formula & space group & case & method & remark & isotropic ⁵¹V hyperfine coupling constant [MHz] & vanadium-51 axial hyperfine parameter b (with A∥ = a + 2b) [MHz] \\
\hline
diamond cubic Si & Fd$\bar{3}$m, cubic & vanadium interstitial defect, charge +2, spin 3/2, about Td symmetry, nucleus: V with 10 Si at 2.47 to 2.76 Å, part of the defect and with the most spin & r2SCAN on HSE06 geometries & transition-metal guests' couplings missed their lab check; the orbital term is left out, and may be large & -11.2 & 0.00 \\
InGaZnO4 & P2/m & vanadium (V, which isn't a vacancy) on Ga's site, Ga and Zn ordered in rows, charge +1, spin 1/2, about Cs symmetry, nucleus: V with 5 O at 1.71 to 2.12 Å, part of the defect and with the most spin & DD-PBE0 on HSE06 geometries & transition-metal guests' couplings missed their lab check; the orbital term is left out, and may be large & -121 & -111 \\